Computed values

We ran GGA-PBE on Co6PbSb (P4/mmm) and found that its volume is 13.2 Å³/atom.

We ran DFT-LDA on Sc3InN4 (Pm-3m) (at 10 GPa) and found that its volume is 10.8 Å³/atom.

We ran GGA-PBEsol on Na2HfMoO6 (R3) and found that its volume is 11.9 Å³/atom.

We ran CHGNet 0.3.0+D3(BJ) (machine-learned potential) on W2Mo2S5Se3 (P3m1) (+3% biaxial strain in the (0001) plane) and found that its volume is 19.0 Å³/atom.